First-principles data

ordered ZnSe0.4Te0.6 [R3m, No. 160] / MACE-MPA-0+D3(BJ) (machine-learned potential) / energy of formation -0.48 eV/atom